Crystal  Space group  Theory  Result
monoclinic La₄GeBiS₂  P2/m  r2SCAN+rVV10  Bader partial charge averaged over La sites 1.59 e; Bader partial charge averaged over Ge sites -1.86 e; Bader partial charge averaged over Bi sites -1.54 e; Bader partial charge averaged over S sites -1.48 e
hexagonal Sc₄C₂SbSe  P-6m2  r²SCAN  Sb 5p PDOS per atom integrated over occupied states 3.7; Sb 5p-band center vs. E_F (occupied states) -2.99 eV; Se 4p PDOS per atom integrated over occupied states 4.7; Se 4p-band center vs. E_F (occupied states) -3.80 eV
triclinic C₈H₇CoNO₅  P-1  HSE  calculated minimum vertical gap between the valence and conduction bands 3.59 eV
monoclinic K₈O₃Br₂  C2/m  r2SCAN+rVV10  ΔE_f -1.40 eV per atom
hexagonal La(HSO₄)₃  P6₃  r2SCAN+SOC  r2SCAN+SOC band gap 5.13 eV
tetragonal SrIn  I4/mmm  r²SCAN  reflectance at 450 nm 54 %; reflectance at 550 nm 59 %; reflectance at 633 nm 60 %; reflectance at 650 nm 59 %
monoclinic Y₃Ga₈  C2/m  r²SCAN  ΔE_f -0.64 eV per atom
orthorhombic Lu₂Ni₂Al  Immm  r²SCAN  ε_1 at 633 nm -3.3; Im(ε) at 633 nm 17
trigonal RaFeAtO₆  P312  HSE  calculated bandgap energy 1.90 eV
Mn3GeO6  R3  r2SCAN+U  calculated bandgap energy 1.21 eV
monoclinic Na₂MnI₂Cl₂  C2/m  r2SCAN+U+rVV10  volume per atom 28.6 Å³/atom
orthorhombic SrLaGe  Pnma  r²SCAN  Ge 4p PDOS per atom integrated over occupied states 3.5; Ge 4p-band center vs. E_F (occupied states) -1.79 eV
rhombohedral Mg₂Ni₃Sb  R-3m  r²SCAN  spectral width of the hyperbolic regime 0.00 eV; mean imaginary part of the interband dielectric function from 800 to 2500 nm 38
triclinic Na₂LiIBr₆  P1  r2SCAN+rVV10 shifted to the HSE06 gap  n(0) 2.25; ion-clamped dielectric constant 5.05; refractive index at 589 nm 2.66; birefringence in the long-wavelength limit 0.953; birefringence (λ = 589 nm) 1.591; direct absorption edge (α = 1 μm⁻¹) 2.54 eV
tetragonal KInCl₂F₂  P4/mmm  r²SCAN  m_e* (∥ ab) 0.55 m_0; m_e* along c 0.29 m_0
monoclinic BaMn₂Si₂O₇  C2/c  HSE  calculated bandgap energy 4.11 eV